| formula | space group | case | method | volume per atom [Å³ per atom] |
|---|---|---|---|---|
| ordered GaTe0.5Se0.5 | P-6m2 | +1% uniaxial strain along [11-20] | PBE+D3(BJ) | 27.4 |
| ordered Ga0.5Al0.5N | P3m1 | -1% biaxial strain in the (0001) plane | DFT-PBE | 11.0 |
| NbTi3C4 | R-3m | +1% biaxial strain in the (0001) plane | DFT (LDA) | 10.2 |
| W4MoN5 | P-6m2 | +1% biaxial strain in the (0001) plane | LAK | 10.5 |